{"formula": "trigonal Y₂Ge", "sg": "P31m, #157", "xc": "HSE06", "electronic DOS in a window of about ±0.4 eV centered on the Fermi energy [states/eV per atom]": 0.865}
{"formula": "tetragonal Ni₆In₂C", "sg": "P4/mmm, #123", "case": "neutral interstitial N atom (Nᵢ), 36-atom cell", "xc": "LDA", "remark": "doubtful: the cell's symmetry or starting geometry may have kept it from a lower structure", "electronic DOS in a window of about ±0.4 eV centered on the Fermi energy [states/eV per atom]": 0.651}
{"formula": "orthorhombic Ti₃WSi₈", "sg": "C222, #21", "case": "neutral Si vacancy defect (Vac(Si)) (next to 5 Si, 3 Ti and 2 W), 24-atom cell", "xc": "LDA", "electronic DOS in a window of about ±0.4 eV centered on the Fermi energy [states/eV per atom]": 0.424}
{"formula": "hexagonal MgAu₆Ag", "sg": "P6̄m2, #187", "case": "neutral Au vacancy defect (Vac(Au)) (site 2 of 2), 24-atom cell", "xc": "r2SCAN", "electronic DOS in a window of about ±0.4 eV centered on the Fermi energy [states/eV per atom]": 0.262}
{"formula": "hexagonal Hf₆PtIn₂", "sg": "P6̄2m, #189", "case": "neutral Hf vacancy defect (Vac(Hf)) (14-fold site), 27-atom cell", "xc": "HISS", "electronic DOS in a window of about ±0.4 eV centered on the Fermi energy [states/eV per atom]": 0.588}
{"formula": "cubic Zr₂Co₆B", "sg": "Fm3̄m, #225", "xc": "r2SCAN", "electronic DOS in a window of about ±0.4 eV centered on the Fermi energy [states/eV per atom]": 0.392, "spin polarization near E_F [%]": -54.38, "largest on-site spin moment [μB]": 0.724}
{"formula": "hexagonal Co₃Si", "sg": "P6₃/mmc, #194", "case": "In-on-Co substitution (In(Co)), 1 in 18", "xc": "vdW-DF-cx", "electronic DOS in a window of about ±0.4 eV centered on the Fermi energy [states/eV per atom]": 1.347}
{"formula": "orthorhombic Ti₃NbC₂N₂", "sg": "Cmmm, #65", "case": "neutral C vacancy defect (Vac(C)), 32-atom cell", "xc": "PBEsol", "electronic DOS in a window of about ±0.4 eV centered on the Fermi energy [states/eV per atom]": 0.371}
{"formula": "Y3Au2Al7", "sg": "R-3m", "case": "Li substituting for Au, 16.7% Li", "xc": "HSE06", "electronic DOS in a window of about ±0.4 eV centered on the Fermi energy [states/eV per atom]": 0.279}
{"formula": "rhombohedral Y₂Fe₃Al", "sg": "R3̄m, #166", "case": "neutral Y vacancy defect (Vac(Y)), 24-atom cell", "xc": "r2SCAN", "electronic DOS in a window of about ±0.4 eV centered on the Fermi energy [states/eV per atom]": 0.897, "spin polarization near E_F [%]": -40.33, "largest on-site spin moment [μB]": 2.694}
{"formula": "L12 TiAl₃", "case": "Fe-on-Ti substitution (Fe(Ti)), 1 in 8", "xc": "r2SCAN+rVV10", "electronic DOS in a window of about ±0.4 eV centered on the Fermi energy [states/eV per atom]": 0.487, "spin polarization near E_F [%]": -7.50, "total magnetic moment per cell [μB]": 3.325, "largest on-site spin moment [μB]": 2.662}
{"formula": "tetragonal BaNb₇O₉", "sg": "P4/mmm, #123", "case": "C-on-O substitution (C(O)) (site 3 of 4), 5.56% C", "xc": "HSE06", "electronic DOS in a window of about ±0.4 eV centered on the Fermi energy [states/eV per atom]": 0.141}
{"formula": "trigonal TiTa₃Co₇Cu", "sg": "P3m1, #156", "xc": "OFR2", "electronic DOS in a window of about ±0.4 eV centered on the Fermi energy [states/eV per atom]": 1.358, "spin polarization near E_F [%]": -16.17, "largest on-site spin moment [μB]": 1.028}
{"formula": "YZnIn6", "sg": "P4/mmm", "case": "Pb substituting for In (site 1 of 2), 1 in 24", "xc": "r2SCAN", "electronic DOS in a window of about ±0.4 eV centered on the Fermi energy [states/eV per atom]": 0.456}
{"formula": "rhombohedral Hf₃VN₄", "sg": "R3̄m, #166", "case": "Nb-on-Hf substitution (Nb(Hf)) (site 1 of 3), 5.56% Nb", "xc": "r2SCAN", "electronic DOS in a window of about ±0.4 eV centered on the Fermi energy [states/eV per atom]": 0.397}
{"formula": "tetragonal WN", "sg": "I4₁md, #109", "xc": "TM", "electronic DOS in a window of about ±0.4 eV centered on the Fermi energy [states/eV per atom]": 0.409}